Relaxed structures from a DFT study of interstitial H near the interface of monoclinic ZrO2(001) on amorphous SiO2

They can include metastable forms and reference structures, such as a clean host or a free molecule. Learned potentials proposed many of the starting structures, and made any amorphous part.

A periodic cell (HO178Si39Zr50, charge +1), relaxed in HSE06:
268
Lattice="11.5549 0 0 0.1303 11.6515 0 0 0 26.6745" pbc="T T T"
O 0.576 4.13 0.093
O 2.917 8.719 0.129
O 8.045 8.906 0.121
O 3.516 11.431 0.111
O 10.631 1.854 0.152
O 1.216 6.811 0.249
O 6.26 4.196 0.362
O 2.829 2.312 0.546
O 0.619 9.389 0.539
O 9.75 5.357 0.556
O 7.538 0.284 0.655
Zr 5.783 11.495 0.683
O 5.494 7.096 0.813
Zr 3.576 6.835 1.01
Zr 10.11 9.084 1.01
Zr 0.832 2.258 1.279
Zr 7.861 4.521 1.293
Zr 9.22 0.8 1.443
Zr 4.807 3.226 1.436
Zr 0.161 5.642 1.625
Zr 2.46 10.193 1.587
Zr 6.891 8.059 1.697
O 1.239 0.33 1.825
O 3.697 4.939 1.809
O 8.41 2.712 1.863
O 5.94 9.822 1.915
O 10.756 7.422 2.054
O 5.527 1.479 2.401
O 10.22 10.794 2.441
O 7.818 6.225 2.5
O 0.932 3.824 2.589
O 3.331 8.452 2.61
O 10.945 1.762 2.791
O 1.752 6.325 2.848
O 8.719 8.737 2.751
O 3.919 11.054 2.826
O 6.386 4.046 2.881
O 8.215 0.568 3.322
O 3.576 2.878 3.267
O 10.429 5.168 3.266
O 1.278 9.827 3.302
O 5.953 7.654 3.527
Zr 0.243 0.01 3.703
Zr 7.229 2.317 3.743
Zr 2.674 4.66 3.747
Zr 9.598 7.037 3.753
Zr 4.904 9.436 3.787
Zr 4.023 1.073 4.057
Zr 8.761 10.398 4.126
Zr 10.965 3.394 4.197
Zr 6.391 5.751 4.207
Zr 1.809 8.015 4.162
O 1.976 0.791 4.461
O 4.388 5.429 4.528
O 6.741 10.111 4.507
O 8.955 3.059 4.563
O 11.347 7.614 4.615
O 5.912 1.339 5.074
O 1.322 3.676 5.15
O 10.638 10.656 5.083
O 8.29 5.99 5.161
O 3.68 8.33 5.198
O 11.275 1.48 5.393
O 6.692 3.806 5.442
O 9.065 8.45 5.419
O 4.454 10.807 5.396
O 2.119 6.122 5.46
O 3.635 2.08 5.942
O 10.595 4.437 6.001
O 1.391 9.062 5.953
O 8.367 11.415 5.962
O 6.022 6.663 6.093
Zr 1.628 1.75 6.336
Zr 6.361 11.051 6.34
Zr 8.568 4.09 6.398
Zr 3.983 6.408 6.425
Zr 10.966 8.689 6.389
Zr 9.996 0.427 6.744
Zr 5.369 2.776 6.75
Zr 0.795 5.107 6.822
Zr 7.779 7.41 6.827
Zr 3.151 9.739 6.779
O 2.186 11.544 7.095
O 9.075 2.267 7.197
O 4.425 4.576 7.197
O 6.808 9.203 7.157
O 11.436 6.914 7.289
O 6.259 1.073 7.701
O 10.969 10.378 7.683
O 1.664 3.398 7.766
O 8.645 5.713 7.825
O 4.039 8.037 7.808
O 0.133 1.297 8.011
O 7.104 3.653 8.047
O 4.858 10.602 7.984
O 2.495 5.962 8.092
O 9.463 8.257 8.087
O 2.029 9.379 8.546
O 8.893 0.09 8.562
O 4.31 2.451 8.582
O 11.24 4.746 8.675
O 6.72 7.092 8.73
Zr 1.119 11.209 8.929
Zr 7.99 1.896 8.951
Zr 3.356 4.241 9.023
Zr 5.732 8.883 8.988
Zr 10.337 6.571 9.114
Zr 4.751 0.61 9.321
Zr 0.17 2.926 9.423
Zr 9.464 9.933 9.382
Zr 7.16 5.257 9.472
Zr 2.522 7.626 9.479
O 2.746 0.245 9.723
O 7.477 9.594 9.791
O 9.729 2.45 9.949
O 5.147 4.931 9.916
O 0.547 7.173 9.971
O 11.341 10.22 10.243
O 6.641 0.856 10.301
O 2.027 3.208 10.367
O 4.442 7.804 10.432
O 9.011 5.457 10.488
O 0.491 0.991 10.618
O 7.417 3.32 10.584
O 5.215 10.299 10.573
O 2.863 5.628 10.695
O 9.79 7.968 10.791
O 4.362 1.637 11.114
O 2.13 8.923 11.151
O 9.048 11.04 11.191
O 11.341 3.921 11.321
Zr 2.355 1.209 11.583
Zr 9.292 3.65 11.647
O 6.747 6.195 11.565
Zr 4.745 5.968 11.671
Zr 7.141 10.524 11.664
Zr 6.184 2.219 11.83
Zr 0.137 8.338 11.754
Zr 3.881 9.543 11.933
Zr 10.843 11.631 11.885
Zr 1.572 4.624 12.088
Zr 8.504 7.075 12.344
O 7.633 8.813 12.442
O 3.062 11.231 12.394
O 5.047 3.876 12.549
O 1.473 6.944 12.631
O 11.102 9.922 12.751
O 7.254 0.681 12.938
O 9.702 1.645 12.893
O 2.576 2.911 12.916
O 7.684 3.087 13.095
O 4.021 7.785 13.052
O 5.513 10.594 13.147
O 0.684 0.613 13.241
O 9.435 4.982 13.155
O 10.56 7.135 13.238
O 3.31 5.45 13.323
Si 4.042 3.114 13.591
Si 2.741 6.942 13.628
O 4.817 1.607 13.653
Si 8.296 1.711 13.703
O 0.477 4.844 13.728
Si 10.676 5.65 13.959
Si 5.063 0.059 14.272
O 1.603 9.861 14.324
O 8.127 6.935 14.414
Si 0.824 11.319 14.534
O 3.961 3.554 15.102
O 2.337 7.447 15.121
O 10.879 11.026 15.144
O 3.929 11.19 15.092
O 8.208 1.685 15.332
O 6.148 0.234 15.449
O 10.454 5.521 15.591
Si 1.683 8.85 15.598
O 9.15 9.042 15.696
O 1.488 0.327 15.807
Si 8.258 7.716 15.754
O 0.158 8.704 16.113
Si 10.511 9.8 16.129
Si 6.905 1.369 16.293
Si 2.937 11.197 16.343
O 6.011 2.719 16.538
O 6.885 7.908 16.532
Si 4.62 3.574 16.557
O 2.57 9.645 16.706
O 4.78 5.148 16.898
O 9.035 6.778 17.136
Si 10.435 5.76 17.155
O 3.515 2.949 17.545
O 3.433 0.299 17.613
O 10.306 10.351 17.611
O 7.24 0.725 17.741
O 0.152 6.572 17.671
O 4.652 7.718 17.748
Si 6.139 8.348 17.89
Si 4.229 6.164 18.033
H 8.519 6.87 17.956
O 6.391 9.918 18.035
O 2.643 6.075 18.246
O 10.152 4.627 18.286
Si 3.095 1.666 18.417
O 1.523 1.675 18.761
Si 7.099 11.166 18.805
Si 1.214 6.413 18.894
O 6.806 7.604 19.191
Si 10.15 10.682 19.171
O 5.003 5.689 19.366
O 10.83 0.38 19.501
O 8.548 10.794 19.453
O 4.012 1.718 19.726
O 1.271 7.772 19.728
Si 10.837 4.354 19.793
O 0.657 5.206 19.812
Si 0.417 1.436 19.921
O 10.833 9.49 20.035
O 6.022 11.505 19.952
O 11.171 2.822 20.087
Si 6.21 6.41 20.142
O 7.455 5.426 20.367
O 1.843 10.176 20.528
Si 0.722 9 20.604
Si 4.851 0.799 20.746
O 9.856 4.84 20.976
O 1.208 0.954 21.264
O 5.83 1.764 21.576
Si 8.391 4.993 21.624
O 5.57 6.861 21.561
O 3.842 11.626 21.589
Si 2.243 11.295 21.652
O 5.316 4.266 22.09
O 7.807 3.58 22.209
O 0.559 8.565 22.153
Si 6.289 3.023 22.455
Si 5.122 5.764 22.682
O 8.363 6.196 22.725
O 1.783 10.668 23.091
O 3.628 5.885 23.216
Si 0.792 9.417 23.512
O 6.1 2.492 23.975
O 6.098 5.934 23.954
Si 7.516 6.669 24.052
O 10.929 9.932 24.056
O 7.275 8.242 24.3
O 10.257 0.717 24.443
O 1.762 4.712 24.449
O 11.379 3.009 24.52
O 8.422 10.494 24.571
O 3.577 1.466 24.682
Si 3.272 5.21 24.66
O 1.377 8.481 24.686
O 10.853 5.537 24.851
Si 9.941 10.873 24.9
Si 4.855 2.459 24.99
O 4.211 3.93 25.012
Si 0.383 4.39 25.16
Si 11.23 1.633 25.31
O 8.288 6.082 25.345
Si 7.413 9.486 25.356
O 1.175 1.081 25.757
O 3.491 6.243 25.826
O 6.08 10.278 25.777
Si 9.816 6.258 25.857
Si 2.808 1.11 26.071
O 10.26 7.769 26.102
Si 1.418 8.293 26.289
O 5.286 1.866 26.45
O 10.079 10.853 26.517

A periodic cell (HO178Si39Zr50, net moment 1 μB), relaxed in HSE06:
268
Lattice="11.5549 0 0 0.1303 11.6515 0 0 0 26.6745" pbc="T T T"
O 10.606 1.848 0.148
O 0.545 4.126 0.092
O 2.895 8.715 0.127
O 8.02 8.906 0.123
O 3.491 11.427 0.107
O 1.183 6.816 0.234
O 6.238 4.189 0.356
O 2.804 2.306 0.544
O 0.598 9.39 0.53
O 9.731 5.358 0.557
O 7.517 0.28 0.652
Zr 5.76 11.494 0.68
O 5.464 7.093 0.823
Zr 3.544 6.832 1.019
Zr 10.088 9.084 1.003
Zr 0.807 2.257 1.274
Zr 7.838 4.521 1.286
Zr 9.198 0.798 1.438
Zr 4.785 3.222 1.429
Zr 0.141 5.644 1.619
Zr 2.437 10.191 1.583
Zr 6.869 8.056 1.695
O 1.216 0.329 1.819
O 3.676 4.932 1.805
O 8.39 2.712 1.854
O 5.919 9.82 1.912
O 10.737 7.423 2.049
O 5.508 1.477 2.395
O 10.199 10.793 2.433
O 7.798 6.224 2.493
O 0.915 3.824 2.583
O 3.311 8.455 2.61
O 8.699 8.736 2.748
O 10.924 1.762 2.785
O 1.742 6.328 2.832
O 3.899 11.055 2.819
O 6.367 4.045 2.874
O 8.198 0.569 3.317
O 3.561 2.878 3.265
O 10.415 5.171 3.262
O 1.258 9.828 3.298
O 5.938 7.656 3.528
Zr 0.225 0.012 3.7
Zr 7.211 2.319 3.739
Zr 2.656 4.659 3.743
Zr 9.58 7.039 3.751
Zr 4.887 9.438 3.785
Zr 4.006 1.072 4.055
Zr 8.743 10.398 4.123
Zr 10.949 3.395 4.194
Zr 6.374 5.75 4.205
Zr 1.792 8.015 4.162
O 1.958 0.792 4.453
O 4.371 5.429 4.521
O 6.724 10.114 4.499
O 8.938 3.062 4.553
O 11.33 7.613 4.608
O 5.897 1.341 5.067
O 1.307 3.677 5.143
O 10.621 10.659 5.075
O 8.274 5.991 5.152
O 3.665 8.331 5.195
O 11.259 1.482 5.385
O 6.677 3.807 5.435
O 2.103 6.124 5.449
O 9.051 8.45 5.415
O 4.438 10.809 5.389
O 3.62 2.077 5.938
O 1.375 9.059 5.948
O 10.579 4.435 5.995
O 8.35 11.411 5.956
O 6.005 6.659 6.089
Zr 1.611 1.749 6.334
Zr 6.345 11.049 6.339
Zr 8.552 4.089 6.397
Zr 3.966 6.408 6.423
Zr 10.95 8.684 6.391
Zr 9.98 0.424 6.742
Zr 5.356 2.775 6.749
Zr 0.78 5.107 6.823
Zr 7.763 7.409 6.826
Zr 3.136 9.737 6.781
O 6.79 9.201 7.147
O 2.17 11.542 7.084
O 9.058 2.263 7.184
O 4.414 4.577 7.188
O 11.421 6.913 7.283
O 6.242 1.069 7.692
O 10.955 10.373 7.675
O 1.652 3.394 7.754
O 8.63 5.713 7.81
O 4.026 8.034 7.804
O 0.118 1.292 7.999
O 7.093 3.651 8.04
O 4.842 10.599 7.976
O 2.482 5.96 8.081
O 9.446 8.253 8.084
O 2.016 9.379 8.54
O 8.881 0.086 8.553
O 4.303 2.455 8.576
O 11.232 4.746 8.662
O 6.712 7.093 8.726
Zr 1.104 11.208 8.928
Zr 7.98 1.894 8.951
Zr 3.349 4.246 9.022
Zr 5.72 8.883 8.99
Zr 10.318 6.57 9.125
Zr 4.735 0.61 9.319
Zr 0.156 2.926 9.418
Zr 9.45 9.927 9.387
Zr 7.157 5.256 9.475
Zr 2.51 7.624 9.488
O 2.729 0.252 9.708
O 7.46 9.604 9.778
O 9.716 2.444 9.933
O 5.144 4.931 9.914
O 0.537 7.163 9.966
O 11.328 10.227 10.233
O 6.627 0.858 10.291
O 2.021 3.21 10.35
O 9.014 5.421 10.445
O 4.44 7.809 10.428
O 0.477 0.992 10.607
O 7.403 3.316 10.578
O 5.196 10.304 10.562
O 2.864 5.636 10.677
O 9.782 7.961 10.793
O 4.349 1.635 11.105
O 2.12 8.918 11.144
O 9.035 11.044 11.181
O 11.332 3.91 11.298
Zr 2.337 1.213 11.581
Zr 9.283 3.657 11.642
O 6.749 6.187 11.583
Zr 4.747 5.969 11.676
Zr 7.121 10.54 11.659
Zr 6.172 2.221 11.828
Zr 0.111 8.316 11.762
Zr 3.87 9.543 11.933
Zr 10.83 11.629 11.884
Zr 1.565 4.629 12.074
O 7.596 8.836 12.43
O 3.045 11.231 12.374
O 5.034 3.875 12.542
Zr 8.474 7.099 12.458
O 1.472 6.933 12.608
O 11.08 9.914 12.735
O 7.243 0.689 12.928
O 9.688 1.647 12.881
O 2.567 2.914 12.902
O 4.011 7.783 13.044
O 7.67 3.09 13.087
O 9.428 4.976 13.147
O 5.495 10.611 13.132
O 0.681 0.62 13.22
O 10.566 7.113 13.247
O 3.305 5.453 13.313
O 4.792 1.605 13.646
Si 4.028 3.115 13.588
Si 2.728 6.943 13.622
Si 8.286 1.718 13.699
O 0.471 4.828 13.681
Si 10.669 5.62 13.987
Si 5.047 0.059 14.274
O 1.587 9.879 14.309
O 8.155 7.009 14.443
Si 0.816 11.34 14.529
O 3.947 3.565 15.093
O 2.301 7.462 15.099
O 10.868 11.066 15.121
O 3.925 11.161 15.091
O 8.198 1.692 15.323
O 6.134 0.256 15.439
O 10.506 5.397 15.586
Si 1.633 8.859 15.583
O 9.075 9.151 15.676
O 1.497 0.352 15.785
Si 8.328 7.709 15.872
O 0.101 8.726 16.061
Si 10.46 9.837 16.106
Si 6.893 1.389 16.288
Si 2.922 11.19 16.337
O 6.001 2.74 16.516
O 6.879 7.907 16.537
Si 4.608 3.591 16.552
O 2.517 9.649 16.698
O 4.754 5.158 16.896
O 9.14 6.9 17.045
Si 10.368 5.858 17.127
O 3.506 2.939 17.525
O 3.424 0.29 17.604
O 0.186 6.568 17.603
O 10.346 10.414 17.594
O 7.216 0.753 17.738
O 4.647 7.732 17.721
Si 6.148 8.356 17.887
Si 4.222 6.191 18.031
O 6.374 9.946 17.992
O 10.133 4.696 18.275
O 2.642 6.089 18.264
Si 3.085 1.662 18.401
O 1.516 1.669 18.745
Si 7.083 11.169 18.781
Si 1.189 6.446 18.855
Si 10.143 10.731 19.149
O 6.692 7.729 19.293
O 4.997 5.711 19.362
O 8.539 10.816 19.422
O 10.79 0.447 19.498
O 4.006 1.719 19.708
O 1.257 7.827 19.67
Si 10.805 4.418 19.757
O 0.617 5.288 19.828
Si 0.398 1.485 19.904
H 9.482 7.386 19.905
O 6.014 11.506 19.945
O 10.84 9.571 20.043
O 11.193 2.889 20.055
Si 6.173 6.466 20.156
O 7.404 5.468 20.401
O 1.851 10.207 20.518
Si 0.723 9.034 20.571
Si 4.845 0.804 20.73
O 9.824 4.824 20.982
O 1.188 0.987 21.252
O 3.697 0.006 21.592
O 5.821 1.768 21.566
Si 8.364 5.012 21.616
O 5.511 6.866 21.589
Si 2.226 11.331 21.638
O 5.26 4.253 22.103
O 0.567 8.585 22.125
O 7.77 3.602 22.216
Si 6.262 3.029 22.447
Si 5.086 5.756 22.687
O 8.353 6.197 22.748
O 1.758 10.7 23.08
O 3.596 5.88 23.237
Si 0.782 9.434 23.486
O 6.071 2.486 23.969
O 6.072 5.91 23.959
O 10.912 9.929 24.041
Si 7.485 6.655 24.056
O 7.236 8.228 24.313
O 10.23 0.711 24.439
O 11.346 3.005 24.52
O 1.736 4.7 24.459
O 8.401 10.478 24.565
O 3.551 1.46 24.68
Si 3.245 5.2 24.672
O 1.363 8.502 24.674
O 10.822 5.533 24.851
Si 9.921 10.862 24.888
Si 4.831 2.452 24.984
O 4.181 3.92 25.033
Si 0.35 4.386 25.158
Si 11.203 1.626 25.304
O 8.252 6.078 25.364
Si 7.388 9.478 25.354
O 1.149 1.08 25.754
O 3.462 6.23 25.841
O 6.059 10.278 25.776
Si 9.787 6.257 25.856
Si 2.783 1.106 26.067
O 10.23 7.769 26.096
Si 1.397 8.298 26.274
O 5.263 1.857 26.446
O 10.057 10.846 26.506

A periodic cell (HO178Si39Zr50, charge -1), relaxed in HSE06:
268
Lattice="11.5549 0 0 0.1303 11.6515 0 0 0 26.6745" pbc="T T T"
O 0.513 4.094 0.108
O 2.877 8.683 0.14
O 7.997 8.879 0.143
O 3.458 11.391 0.102
O 10.59 1.814 0.159
O 1.141 6.807 0.22
O 6.21 4.141 0.348
O 2.785 2.265 0.539
O 0.582 9.381 0.523
O 9.743 5.339 0.596
O 7.502 0.255 0.666
Zr 5.747 11.466 0.661
O 5.441 7.053 0.873
Zr 3.512 6.806 1.045
Zr 10.068 9.066 1
Zr 0.794 2.245 1.275
Zr 7.812 4.517 1.261
Zr 9.181 0.785 1.442
Zr 4.759 3.19 1.4
Zr 0.131 5.633 1.618
Zr 2.423 10.174 1.584
Zr 6.856 8.036 1.703
O 1.2 0.312 1.823
O 8.378 2.713 1.843
O 3.66 4.895 1.814
O 5.899 9.798 1.914
O 10.734 7.418 2.056
O 5.5 1.474 2.395
O 10.188 10.787 2.44
O 7.797 6.212 2.494
O 0.913 3.814 2.589
O 3.306 8.457 2.626
O 10.919 1.758 2.793
O 1.759 6.328 2.817
O 8.691 8.729 2.752
O 3.889 11.051 2.819
O 6.361 4.048 2.866
O 8.197 0.575 3.328
O 3.547 2.859 3.267
O 10.434 5.176 3.287
O 1.247 9.818 3.302
O 5.949 7.657 3.556
Zr 0.223 0.006 3.703
Zr 7.205 2.327 3.73
Zr 2.66 4.646 3.737
Zr 9.581 7.038 3.752
Zr 4.886 9.436 3.786
Zr 4.007 1.063 4.054
Zr 8.742 10.396 4.123
Zr 10.951 3.391 4.199
Zr 6.376 5.741 4.203
Zr 1.795 8.009 4.167
O 1.956 0.785 4.459
O 8.936 3.071 4.547
O 4.37 5.431 4.515
O 6.723 10.13 4.492
O 11.332 7.619 4.609
O 5.899 1.341 5.067
O 10.624 10.654 5.082
O 1.311 3.672 5.151
O 8.277 5.99 5.155
O 3.669 8.327 5.202
O 11.26 1.48 5.391
O 6.676 3.807 5.431
O 2.101 6.123 5.444
O 9.049 8.453 5.409
O 4.438 10.808 5.388
O 3.624 2.072 5.943
O 10.585 4.426 6.008
O 1.38 9.062 5.952
O 8.356 11.402 5.966
O 6.009 6.642 6.1
Zr 1.615 1.751 6.337
Zr 6.347 11.057 6.338
Zr 8.554 4.092 6.395
Zr 3.969 6.41 6.42
Zr 10.95 8.696 6.386
Zr 9.985 0.427 6.749
Zr 5.36 2.775 6.749
Zr 0.787 5.107 6.825
Zr 7.766 7.411 6.822
Zr 3.142 9.741 6.783
O 6.779 9.197 7.126
O 2.183 11.548 7.09
O 9.058 2.264 7.176
O 4.411 4.573 7.178
O 11.426 6.916 7.271
O 6.253 1.074 7.694
O 10.966 10.378 7.681
O 1.665 3.397 7.766
O 8.642 5.716 7.812
O 4.035 8.039 7.804
O 0.131 1.301 8.005
O 7.1 3.657 8.038
O 4.849 10.611 7.976
O 2.492 5.969 8.075
O 9.454 8.266 8.065
O 2.034 9.393 8.544
O 8.904 0.106 8.561
O 4.318 2.463 8.584
O 11.254 4.759 8.672
O 6.735 7.111 8.727
Zr 1.128 11.228 8.94
Zr 7.991 1.906 8.953
Zr 3.362 4.255 9.021
Zr 5.737 8.898 8.986
Zr 10.336 6.586 9.109
Zr 4.748 0.62 9.33
Zr 0.179 2.934 9.431
Zr 9.475 9.935 9.387
Zr 7.171 5.268 9.476
Zr 2.534 7.636 9.485
O 2.745 0.276 9.724
O 7.472 9.654 9.74
O 9.733 2.466 9.921
O 5.156 4.943 9.893
O 0.556 7.186 9.95
O 11.354 10.251 10.238
O 6.642 0.879 10.295
O 2.052 3.219 10.372
O 4.46 7.823 10.422
O 9.035 5.466 10.46
O 0.498 1.016 10.619
O 7.425 3.333 10.582
O 5.21 10.32 10.557
O 2.884 5.65 10.666
O 9.805 8.013 10.744
O 4.37 1.643 11.126
O 2.147 8.943 11.137
O 9.058 11.055 11.184
O 11.357 3.906 11.306
O 6.759 6.184 11.532
Zr 2.358 1.25 11.614
Zr 9.306 3.653 11.65
Zr 4.761 5.986 11.662
Zr 0.144 8.342 11.745
Zr 7.137 10.562 11.652
Zr 6.186 2.242 11.843
Zr 3.893 9.569 11.938
Zr 10.851 11.645 11.894
Zr 1.593 4.646 12.09
O 7.579 8.825 12.347
Zr 8.508 7.095 12.35
O 3.059 11.253 12.377
O 5.063 3.907 12.531
O 1.506 6.947 12.577
O 11.107 9.931 12.734
O 7.263 0.71 12.926
O 9.701 1.666 12.884
O 2.615 2.958 12.964
O 4.034 7.804 13.033
O 7.687 3.107 13.098
O 9.464 4.973 13.123
O 5.504 10.659 13.118
O 0.715 0.661 13.216
O 10.604 7.115 13.162
O 3.328 5.477 13.303
Si 4.083 3.198 13.646
Si 2.748 6.968 13.609
O 4.807 1.658 13.696
Si 8.299 1.733 13.716
O 0.494 4.858 13.681
Si 10.683 5.651 13.965
Si 5.064 0.089 14.286
O 8.231 6.999 14.304
O 1.615 9.919 14.299
Si 0.863 11.387 14.533
O 4.152 3.762 15.12
O 2.291 7.485 15.069
O 10.914 11.137 15.121
O 3.958 11.164 15.111
O 8.213 1.703 15.336
O 6.171 0.258 15.425
O 9.118 9.219 15.456
O 10.507 5.455 15.558
Si 1.633 8.881 15.563
Si 8.331 7.801 15.689
O 1.553 0.391 15.78
O 11.65 8.759 16.01
Si 10.457 9.872 16.043
O 6.829 8.117 16.133
Si 6.916 1.368 16.317
Si 2.944 11.185 16.352
O 6.021 2.702 16.595
Si 4.659 3.609 16.651
O 2.499 9.656 16.693
O 9.119 7.033 16.902
Si 10.312 5.958 17.087
O 4.846 5.066 17.278
O 3.443 2.855 17.393
O 4.629 7.738 17.45
O 10.248 10.375 17.546
O 0.136 6.637 17.593
Si 6.179 8.266 17.604
O 3.408 0.243 17.653
O 7.238 0.672 17.729
O 6.372 9.848 17.966
O 10.039 4.79 18.218
O 2.62 6.125 18.216
Si 4.235 6.316 18.163
Si 3.045 1.654 18.375
O 1.474 1.668 18.716
O 6.87 7.31 18.658
Si 1.168 6.448 18.823
Si 7.04 11.077 18.757
Si 10.084 10.69 19.115
O 10.745 0.413 19.433
O 8.494 10.767 19.436
O 4.808 6.317 19.647
O 3.982 1.772 19.669
Si 10.709 4.45 19.695
O 1.231 7.805 19.684
Si 0.317 1.494 19.843
O 0.557 5.27 19.756
O 11.083 2.893 19.937
O 5.934 11.486 19.867
O 10.794 9.527 19.996
Si 6.239 6.989 20.252
O 7.334 5.748 20.493
O 1.776 10.221 20.486
H 6.533 8.411 20.605
Si 0.677 9.021 20.55
Si 4.801 0.805 20.671
O 9.735 4.854 20.921
O 1.094 1.004 21.209
O 3.62 0.038 21.523
O 5.795 1.725 21.533
Si 8.275 5.095 21.585
Si 2.153 11.356 21.588
O 5.554 6.889 21.857
O 7.678 3.635 22.11
O 5.132 4.187 22.109
O 0.527 8.595 22.115
Si 6.2 3.02 22.393
Si 5.066 5.692 22.735
O 8.379 6.117 22.877
O 1.708 10.726 23.046
O 3.573 5.817 23.313
Si 0.764 9.441 23.468
O 6.035 2.455 23.93
O 6.059 5.681 24.055
Si 7.412 6.531 24.118
O 10.897 9.917 24.051
O 7.146 8.11 24.392
O 10.168 0.684 24.456
O 11.294 2.974 24.534
O 1.706 4.644 24.497
O 8.375 10.381 24.558
O 3.532 1.405 24.67
Si 3.221 5.133 24.719
O 1.361 8.52 24.666
O 10.784 5.503 24.874
Si 9.878 10.821 24.888
Si 4.818 2.399 24.965
O 4.132 3.844 25.122
Si 0.309 4.352 25.171
Si 11.165 1.589 25.307
Si 7.351 9.398 25.357
O 8.197 6.018 25.474
O 1.119 1.05 25.744
O 6.041 10.236 25.784
O 3.425 6.158 25.903
Si 9.752 6.227 25.881
Si 2.755 1.069 26.053
O 10.191 7.746 26.103
Si 1.381 8.288 26.263
O 5.255 1.794 26.428
O 10.018 10.82 26.509
